Calculated properties

When TiN (titanium nitride) [Fm-3m] (uniaxial strain ε_zz, z ⊥ (110), ε_xx = ε_yy = ε_xy = 0) is calculated with r²SCAN (remark: run without spin, though a magnetic state lies lower at the highest stress), the length of the most stretched Ti–N bond at 0% tensile strain is 2.116 angstrom, the length of the most stretched Ti–N bond at 1.2% tensile strain is 2.128 angstrom, the length of the most stretched Ti–N bond at 3% tensile strain is 2.148 angstrom and the length of the most stretched Ti–N bond at 6% tensile strain is 2.180 angstrom.